Computed values

- Ba$_3$Ge$_2$O$_8$Zn [P$\bar{3}$m1, #164]: r²SCAN electron effective mass 0.39 m_0
- AgO$_4$Te [P$\bar{1}$, #2]: r²SCAN electron effective mass 3.60 m_0
- C$_3$H$_6$NO$_5$PZn [P2$_1$/c, #14]: r2SCAN+rVV10 electron effective mass 3.20 m_0
- AlF$_8$Pb$_2$Tl [P$\bar{1}$, #2]: r²SCAN electron effective mass 0.74 m_0